Calculated properties

* an N vacancy near the interface of Si3N4 on GaN(1-100), 0.5 Å into the GaN from interface 2, at a site bonded to 3 Ga + 1 Si: TASK (remark: one site in one model; a metastable level in HSE06; includes a wider rearrangement of the stack; not converged with the cell's size; the same calculation in HSE06 missed its lab check) (+2/+1) charge transition level above the VBM of GaN 0.03 eV
* V_N–H complex near the Al₂SiO₅/GaN(0001) interface, 0.8 Å into the GaN from interface 2, the N face, (000-1), of GaN against Al2SiO5: HSE06 (remark: one site in one model; a metastable level; the passivant doesn't stay bonded at the defect; includes a wider rearrangement of the stack; its depth differs with its charge; this method missed its lab check) (+2/+1) charge transition level above the VBM of GaN 3.14 eV
* Al₂O₃/GaN(0001) interface with a nearby oxygen vacancy, 4.8 Å into the amorphous Al2O3 from interface 1, the Ga face, (0001), of GaN against Al2O3: HISS (remark: one site in one model; includes a wider rearrangement of the stack; the defect moves or rebonds away from this site; a lower structure may be missing; the same calculation in HSE06 missed its lab check) (+2/0) charge transition level above the VBM of GaN 3.52 eV
* interstitial H near the interface of SiO2 on GaN(1-100), 2.9 Å into the amorphous SiO2 from interface 2, bonded to 1 O at charge +1, bonded to 2 Ga at charge -1: TASK (remark: one site in one model; one charge is only metastable; its depth differs with its charge; the same calculation in HSE06 missed its lab check) (+1/0) charge transition level above the VBM of GaN 4.16 eV, (+1/-1) charge transition level above the VBM of GaN 3.13 eV
* interstitial H near the interface of HfO2 on GaN(0001), 1.0 Å into the amorphous HfO2 from interface 1, the Ga face, (0001), of GaN against HfO2, bonded to 1 O at charge +1, bonded to 2 Hf at charge -1: HSE06 (remark: one site in one model; not converged with the cell's size; this method missed its lab check) (+1/-1) charge transition level above the VBM of GaN 2.63 eV, E_c − E(+1/-1), GaN 0.58 eV, trap energy E_T − E_V for the +1/-1 transition, with respect to the a-HfO₂ valence band 3.63 eV, E_c − E(+1/-1), amorphous HfO₂ 1.93 eV